Simulation summary

Calculations on Cu2InScO4 (space group P-31m) with PBE+U (remark: doubtful: it includes the strain energy of another functional's geometry) yield a relative energy vs. P-3m1 ordering of 16.97 meV atom⁻¹.